Calculated properties

PBEsol run on ScHf3Al8 [P3m1], substitutional lead impurity at the aluminum site (site 3 of 4), 1 in 24 finished: substitution energy = 1.80 eV
r2SCAN-L run on BaTiO3 (barium titanate) [C2221], substitutional antimony impurity at the titanium site (site 2 of 2), 1 in 6 (remark: doubtful: it includes the strain energy of another functional's geometry) finished: substitution energy = 6.29 eV